Computed values

compound & system & theory & remark & result \\
\hline
surface-hydroxylated m-HfO$_2$($\bar{1}$11) (2.3 OH_t and 2.3 OH_br per nm²) & F atom (bonded to C; F-C 1.31 Å) of intact adsorbed hexafluorobutadiene, surface coverage 0.76 nm⁻² & HSE06 ΔSCF on r²SCAN+rVV10 geometries & its lab check passed, but had no case like this; a bond of the surface opens & F 1s BE (vs. E$_{vac}$ of the adsorbate-free surface, one-point calibration to experiment) 693.32 eV \\
ferroelectric LiNbO$_3$ & zinc interstitial defect & DD-RSH-CAM & a lower state may be missing; the guest may have taken a host atom's site; a further charge may be stable; this method missed its lab check & most positive stable charge state 2 e \\
gas-phase reaction Rh(allyl)(CO)2 → Rh(allyl)(CO) + CO & - & CCSD(T)//PBE0-D3(BJ) & not checked against measurements & enthalpy of bond dissociation at 298 K 184.4 kJ/mol \\
an N vacancy in a stack of monoclinic HfO2(001) between TiN(111) electrodes & 1.1 Å inside the electrode from interface 1, at a site bonded to 6 Ti, 6.3×10¹³ per cm² & DFT (PBEsol) & one site in one model; the oxide holds a little charge at the Fermi level; only its sign was checked against measurements & change in n-type Schottky barrier height, ΔSBH_n (positive with rising EWF) 0.02 eV \\